[PBEsol+D3] In6Ga2TeSe5S2 in Cm (remark: doubtful: it includes the strain energy of another functional's geometry): ΔHf = -0.5 eV atom⁻¹